Computed values

YZrP2 (space group R-3m) was studied in HSE06, where its formation enthalpy equals -1.70 eV/atom.

tetragonal V2ZnPd5 (space group No. 139) was studied in SevenNet-l3i5 (machine-learned potential), where its formation enthalpy equals -0.23 eV/atom.

ScIrSn (space group F-43m) was studied in PBEsol, where its formation enthalpy equals -0.71 eV/atom.

orthorhombic WRu3O8 (space group No. 71) was studied in r2SCAN, where its formation enthalpy equals -1.47 eV/atom.

HfInTe2 (space group R-3m) was studied in r2SCAN, where its formation enthalpy equals -0.61 eV/atom.

Within r2SCAN, tetragonal MgYCu2 (space group No. 123) is found to have a formation enthalpy of -0.11 eV/atom.

Within HSE06+D3(BJ), rhombohedral YTiBr6 (space group No. 146) (remark: doubtful: it includes the strain energy of another functional's geometry) is found to have a formation enthalpy of -1.98 eV/atom.

monoclinic Sr4MnCuO6 (space group No. 12) was studied in r2SCAN, where its formation enthalpy equals -2.49 eV/atom.

tetragonal NbVRu (space group No. 107) was studied in RPA@r2SCAN, where its formation enthalpy equals -0.24 eV/atom.

PtAl3 (space group P63/mmc) was studied in LDA, where its formation enthalpy equals -0.51 eV/atom.

trigonal AgCs2GaF6 (space group No. 164) was studied in PET-MAD-S 1.6 (machine-learned potential), where its formation enthalpy equals -2.67 eV/atom.

BaCaOS (space group P63mc) was studied in PBEsol+D3(BJ), where its formation enthalpy equals -2.63 eV/atom.